First-principles data

OH-terminated m-HfO2(-111) (terminal OH: 2.3 nm⁻², bridging OH: 2.3 nm⁻²), Cl atom (bonded to Al, and to Hf of the surface) of intact adsorbed AlMeCl2, at a coverage of 0.76/nm²
functional: r2SCAN+rVV10
remark: a bond of the surface opens
internuclear distance of the chlorine-aluminum bond: 2.34 angstrom
r(Cl_ads–Hf_surf): 2.58 angstrom
height along the surface normal, measured from the adsorbate-free slab's topmost heavy atom: 1.0 angstrom

bare GaN(10-10), Cl atom (bonded to Al, and to Ga of the surface; one of 2 alike) of intact adsorbed AlCl3, coverage 1.01 per nm²
functional: r2SCAN+rVV10
remark: at best metastable, as a reacted form is lower
internuclear distance of the chlorine-aluminum bond: 2.40 angstrom
r(Cl_ads–Ga_surf): 2.37 angstrom
height along the surface normal, measured from the adsorbate-free slab's topmost heavy atom: 2.1 angstrom